- 3C-SiC (F4̄3m, no. 216), N in an interstitial position, neutral, 1 unpaired electron, 1e20 defects/cm³: r2SCAN + T-matrix and Boltzmann transport (remark: this method missed its lab check; leaves out scattering by the defect's spin or reorientation; may not be converged in the phonon mesh) lattice thermal conductivity at 300 K with a boundary scattering length of 20 nm 30.5 W m⁻¹ K⁻¹, lattice thermal conductivity at 300 K with a boundary scattering length of 100 nm 67.0 W m⁻¹ K⁻¹, lattice thermal conductivity at 300 K with a boundary scattering length of 1000 nm 114 W m⁻¹ K⁻¹